{"compound": "Ti4HfGe3", "space_group": "I4/mcm", "method": "r²SCAN", "volume [Å³/atom]": 16.6}
{"compound": "YHfZn2", "space_group": "P4/mmm", "system": "Hg_Zn defect, 1 out of 16", "method": "GAM", "density of states within about 0.4 eV of the Fermi level [states/eV per atom]": 0.690}